Calculated properties

We ran PBEsol ΔSCF on r²SCAN+rVV10 geometries on an N atom (in C11H25HfN3; bonded to H, 2 C and Hf; donating an H bond to O; N-C 1.47 to 1.48 Å, N-Hf 2.39 Å) of reacted HfCp(NMe2)3 (turned into C11H25HfN3 (with H2 from the slab, on O)) on α-quartz SiO2(0001) with 9.7 geminal silanols per nm² (coverage 0.70 per nm²) (remark: not checked against measurements; other products may be lower) and found that its ΔBE(N 1s) vs. N bonded to 2 C and 1 Hf in HfCp(NMe2)3(g) is 3.00 eV.
When an O atom (neighbours Ga at 1.83 Å (which has 4 O), In at 2.20 Å (5 O), In at 2.26 Å (6 O), In at 2.42 Å (6 O); 3.34 Å from the defect) at an O vacancy (charge +1; the missing O was bonded to 2 In and 1 Ga; nearest metals In at 2.0 Å, Ga at 2.0 Å, In at 2.1 Å, Ga at 3.3 Å and Zn at 3.5 Å) in amorphous InGaZnO4 (cooled at 3 K/ps) is calculated with LAK on r²SCAN geometries (remark: not checked against measurements; a learned potential made the glass; it may ionize in a larger cell; this form is never the stable one in HSE06), the ¹⁷O isotropic hfcc is -50.5 MHz, the smallest-magnitude principal component of the oxygen-17 hyperfine interaction is -41.8 MHz, the intermediate-magnitude principal value of the ¹⁷O hyperfine tensor is -41.9 MHz and the oxygen-17 principal hyperfine parameter A of largest magnitude is -67.8 MHz.
When the reaction Si(CH3)2(OC(CF3)(CHC(CF3)(O)))* → hfac* + Si(CH3)2* on Ru(0001) (hfac: hexafluoroacetylacetonate) is calculated with optB88-vdW//rev-vdW-DF2 (remark: the same calculation in rev-vdW-DF2 missed its lab check), the intrinsic activation energy of the surface step, from the adsorbed reactant is 0.44 eV.
We ran LDA on r²SCAN+rVV10 geometries on polar o-HfO2 (110) (bulk Pmn2_1, free-standing slab, 5 cation layers) (indexed using lattice parameters 3.4, 5.1 and 3.8 Å, applied biaxial strain of -3%, nothing adsorbed) (remark: not checked against measurements) and found that its surface energy σ (mean of both faces, relative to the equally strained crystal) is 1.37 J/m², its relative energy (unstrained monoclinic P21/c bulk taken as zero) is 517.3 meV per cation, its bulk energy difference ΔE (equally strained parent crystal minus unstrained monoclinic P21/c) is 141.3 meV per cation and its magnitude of the vacuum-level offset between the two faces is 0.00 eV.
We ran optB88-vdW//rev-vdW-DF2 on Br* + H2* → H* + HBr* on Mo(111) (remark: not checked against measurements) and found that its energy change of the surface reaction, each species adsorbed on its own is 1.60 eV.
We ran r²SCAN+rVV10 on the reaction B(CH3)3(g) → B(CH3)2* + CH3* (dissociative adsorption) at two bonded surface atoms (bare Si and bare Si) on Si(110) surface with all other surface sites capped by H (cell cross-section 1.25 nm² parallel to the surface) (remark: not checked against measurements) and found that its ΔE_ads before reaction (negative if bound) is -0.33 eV and its overall reaction energy, from the separated reactants to the product is -1.97 eV.
We ran r²SCAN+rVV10 on wurtzite-type GaN with gadolinium substituted on 8.33% of the cation sites ((0001) epitaxial film, -3% biaxial strain, alloy modeled by one Ga44Gd4N48 SQS, polarization reversal of 48 formula units along the lowest path found without constraints) (remark: 4f levels left out) and found that its volume per cation site (TS) is 23.28 Å^3, its lattice parameter ratio c/a of the transition-state structure is 1.740 and its calculated band-gap energy (at the transition state) is 2.34 eV.